| Compound | System | Method | Remark | Solute–vacancy binding energy for an adjacent Nb vacancy (positive = attraction) [eV] |
|---|---|---|---|---|
| In_Nb in a-NbN | mean across local environments, one per site | RPBE on r2SCAN geometries | not checked against measurements; a learned potential made the glass; some hops differ from the host atom's; sites were chosen for an easy hop of the host's atom | 0.32 |